compound, system, method, remark, result
bare Cu(111), "ordered monolayer of the phosphonic acid C11H23O3P (R-PO(OH)2 → RPO3H* + ½ H2, R = undec-10-enyl), 3.64 molecules per nm², 1 per cell", optB88-vdW on rev-vdW-DF2 geometries, not checked against measurements, "reaction energy per molecule (from the uncoated surface and the gas, negative if favourable) -2.58 eV"
clean (110) surface of tungsten, "reaction [CHO2]* + MoCl5 → Cl* + [CHO2]MoCl4* at a full inhibitor layer of HCOOH (bound by HCOOH → CHO2* + ½ H2; 7.4 per nm²), less one molecule per cell,, 1.48 nm² cell, gas at 10 Pa", transition-state theory on r²SCAN+rVV10, "not checked against measurements; the product can fall back, so it assumes a further step that takes 1 s; with estimated vibrations", "log10 of the net rate per site in s⁻¹, ignoring competing reactions (250 °C) -3.4; log10 of the net rate per site in s⁻¹, ignoring competing reactions (400 °C) -2.6; log10 of the net rate per site in s⁻¹, ignoring competing reactions (550 °C) -3.2"
gaseous CrF3, name: chromium trifluoride, ωB97X-D3(BJ), -, zero-point energy 0.166 eV
oxygen vacancy near the a-Al2O3/a-InGa3Zn2O8 interface, "1.3 Å into the amorphous Al2O3 from interface 2, total charge 0, reaction: the O vacancy + H2 → 2 H on its cations", DFT-r2SCAN, one path at one site in one model; not checked against measurements, forward barrier 0.20 eV; reverse barrier 1.59 eV; reaction energy (final less initial state) -1.39 eV